Computed values

Y on C's site in 3C-SiC (F-43m) (charge +3, Y relaxed off the site) was studied in r²SCAN, where its distance from Y to Si (the 2 nearest Si among the neighbors of Y and of its starting site) equals 2.42 Å, its stretching force constant between Y and Si (the 2 nearest Si among the neighbors of Y and of its starting site) equals 14.4 eV/Å², its distance from Y to C (the 4 nearest C among the neighbors of Y and of its starting site) equals 2.53 Å, its stretching force constant between Y and C (the 4 nearest C among the neighbors of Y and of its starting site) equals 3.0 eV/Å², its distance from Y to Si (the 3rd to 4th nearest Si among the neighbors of Y and of its starting site) equals 2.79 Å and its stretching force constant between Y and Si (the 3rd to 4th nearest Si among the neighbors of Y and of its starting site) equals 6.3 eV/Å².